Calculated properties

According to ωB97X-D3(BJ), gaseous MoS2⁺ (doublet, cation of: molybdenum disulfide) has a Mo-S distance (center to ligand) of 2.040 Å and a S-Mo-S angle of 105 degrees.